Simulation summary

zinc-blende InP (F-43m), Cd on In's site next to Cd on In's site, charge -1, spin 1/2, about C2v symmetry, nucleus: P with 2 In at 2.52 Å and 2 Cd at 2.60 Å, with the most spin
functional: DFT-HSE06
remark: probably depends on the cell's size; the isotropic part lacks core polarization
isotropic ³¹P hyperfine coupling a: 44.8 MHz
axial ³¹P hyperfine coupling b (A∥ = a + 2b): 116 MHz